Computed values

We ran DFT (r2SCAN) on K3P (potassium phosphide) in P6_3/mmc (+2.4% (0001) biaxial strain) and found that its out-of-plane strain ε⊥ for the (0001) orientation is -0.625 %.

We ran DFT (r2SCAN) on Ge7C3 in Imm2 and found that its lowest zone-center optical phonon frequency (negative if imaginary) is 65.88 cm-1.

We ran SevenNet-0+D3(BJ) (machine-learned potential) on Hf2SnS4Se2 in Cm (remark: without LO-TO splitting) and found that its highest-frequency Γ mode without LO–TO splitting is 306 cm-1.

We ran hybrid DFT (HSE06) on ZrO (zirconium monoxide) in P4/nmm (remark: without LO-TO splitting) and found that its highest-frequency Γ mode without LO–TO splitting is 498 cm-1.

We ran DFT (PBEsol) on Zr3RhNi2 in P4/mmm and found that its D(E) averaged from about 0.2 eV below to about 0.2 eV above EF is 1.094 states/eV per atom.

We ran hybrid DFT (HSE06) on Ag3InCu2Sn2 in Amm2 (remark: doubtful: it relaxed to a cell whose proportions differ from the given one's by over 8%) and found that its cell volume per atom is 18.8 Å^3/atom.

In the lab, NaBr (Fm-3m) shows a band gap of 7.5 eV (NaCl structure). We ran GW (G₀W₀@PBEsol) on rock-salt sodium bromide and found that its calculated direct gap Eg,dir is 6.685 eV.

When Ba2CoGa in R3m is calculated with MS-B86bl, the D(E) averaged from about 0.2 eV below to about 0.2 eV above EF is 1.205 states/eV per atom.

When ZrRhBi in F-43m (-1% (001) biaxial strain) is calculated with hybrid DFT (HSE06), the calculated direct gap Eg,dir is 1.783 eV.

When NbCuNi6 in Cmmm (-1% (001) biaxial strain) is calculated with HSE12, the cell volume per atom is 11.2 Å^3/atom.

We ran DFT (r2SCAN) on NiWB2 in Pm and found that its cell volume per atom is 9.3 Å^3/atom.

We ran hybrid DFT (HSE06) on ordered AlP0.5As0.5 in C2/m and found that its calculated direct gap Eg,dir is 1.110 eV.

When unstrained FeV (Pm-3m) is measured, the ordered moment is 0.9 μB (for Fe, ordered alloy, sublattice average, slight atomic disorder, neutron diffraction). When FeV in Pm-3m (-1% biaxial strain in the (001) plane) is calculated with DFT (r2SCAN) (remark: doubtful), the D(E) averaged from about 0.2 eV below to about 0.2 eV above EF is 0.894 states/eV per atom, the mean Fermi velocity ⟨vF⟩ is 3.709 10⁵ m/s, the spin polarization near the Fermi level is 24.91 %, the maximum spin magnetic moment on a single atom is 2.415 Bohr magnetons, the strain-induced change in total energy is 2.141 meV atom⁻¹ and the mean in-plane stress σ∥ (positive = tensile) is -2.334 GPa.

When scheelite calcium tungstate (-1.5% uniaxial strain parallel to [001]) is calculated with DFT (PBEsol), the calculated direct gap Eg,dir is 4.087 eV.

When CrGaV2O8 in C2/m is calculated with PBEsol+U, the net magnetic moment μ is 0.25 μB per atom.

We ran SevenNet-l3i5 (machine-learned potential) on Rb2ZnI3Cl in Immm and found that its cell volume per atom is 39.4 Å^3/atom.

When ScPtLi2 in P4/mmm (under 10 GPa pressure) is calculated with PBEsol+SOC, the D(E) averaged from about 0.2 eV below to about 0.2 eV above EF is 0.589 states/eV per atom.

When CdIn2SiAs2P2 in Fmm2 is calculated with r2SCAN+rVV10, the electron effective mass is 0.09 m_0.

We ran DFT-LDA on Cs3RbCa4As2Sb2 in I4mm and found that its hole effective mass (harmonic mean over directions) is 0.973 m_0 and its ΔE_mix vs. P4mm Cs2Ca2AsSb and P4mm Rb2Ca2AsSb is -0.371 meV atom⁻¹.

When AlVO4 in C2/m is calculated with r2SCAN+rVV10 (remark: doubtful), the hole effective mass (harmonic mean over directions) is 3.169 m_0.

When Ti4NiAg in P4/mmm is calculated with PET-OMat-S (machine-learned potential) (remark: without LO-TO splitting), the highest-frequency Γ mode without LO–TO splitting is 307 cm-1.

When ordered In0.2Al0.8N in R3m is calculated with PET-OMat-S (machine-learned potential), the bulk elastic modulus is 172 GPa.

When Mg3NiO4 in Pm-3m (+3% uniaxial strain parallel to [110]) is calculated with MACE-MPA-0+D3(BJ) (machine-learned potential), the maximum phonon frequency at Γ (simulation cell) is 530.0 cm-1, the strain-induced change in total energy is 6.942 meV atom⁻¹ and the uniaxial stress σ (positive in tension) is 7.809 GPa.

When CsZnTlF4 in I4mm is calculated with DFT (PBEsol), the ΔEf is -2.28 eV/atom.